Computed values

| compound | symmetry | functional | result |
|---|---|---|---|
| B₁₈Ca₂Sr | P4/mmm, #123 | r²SCAN | interband absorption edge 2.42 eV; solar-weighted absorptance of an optically thick sample 72 %; light transmittance τv of a 10 nm layer 70 %; hyperbolic spectral bandwidth Δ(ħω) 0.00 eV; absorptive part ε2 of the interband dielectric function averaged from 800 to 2500 nm 0.01 |
| AgCs₂I | Cmcm, #63 | r2SCAN+rVV10 | interband absorption edge 0.58 eV; solar-weighted absorptance of an optically thick sample 76 %; light transmittance τv of a 10 nm layer 77 %; hyperbolic spectral bandwidth Δ(ħω) 0.04 eV; absorptive part ε2 of the interband dielectric function averaged from 800 to 2500 nm 4.6 |
| As₄Ba₃Zn₂ | C2/m, #12 | r2SCAN+rVV10 | interband absorption edge 0.92 eV; solar-weighted absorptance of an optically thick sample 66 %; light transmittance τv of a 10 nm layer 38 %; hyperbolic spectral bandwidth Δ(ħω) 0.04 eV; absorptive part ε2 of the interband dielectric function averaged from 800 to 2500 nm 1.3 |
| Mo₂S₄Se₂Ti | P3m1, #156 | r2SCAN+rVV10 | interband absorption edge 0.41 eV; solar-weighted absorptance of an optically thick sample 64 %; light transmittance τv of a 10 nm layer 41 %; hyperbolic spectral bandwidth Δ(ħω) 0.00 eV; absorptive part ε2 of the interband dielectric function averaged from 800 to 2500 nm 6.2 |
| Cu₃O₄P | P-43m, #215 | r²SCAN | interband absorption edge 0.67 eV; solar-weighted absorptance of an optically thick sample 86 %; light transmittance τv of a 10 nm layer 83 %; absorptive part ε2 of the interband dielectric function averaged from 800 to 2500 nm 1.0 |
| PSiZn | Cm, #8 | r2SCAN+rVV10 | interband absorption edge 1.69 eV; solar-weighted absorptance of an optically thick sample 66 %; light transmittance τv of a 10 nm layer 51 %; hyperbolic spectral bandwidth Δ(ħω) 0.00 eV; absorptive part ε2 of the interband dielectric function averaged from 800 to 2500 nm 0.77 |
| Ba₆O₈U | Fm-3m, #225 | r2SCAN+U | interband absorption edge 0.33 eV; solar-weighted absorptance of an optically thick sample 87 %; light transmittance τv of a 10 nm layer 93 %; absorptive part ε2 of the interband dielectric function averaged from 800 to 2500 nm 3.7 |
| O₂Pb | Pnma, #62 | r²SCAN | interband absorption edge 0.48 eV; solar-weighted absorptance of an optically thick sample 77 %; light transmittance τv of a 10 nm layer 67 %; hyperbolic spectral bandwidth Δ(ħω) 0.00 eV; absorptive part ε2 of the interband dielectric function averaged from 800 to 2500 nm 2.3 |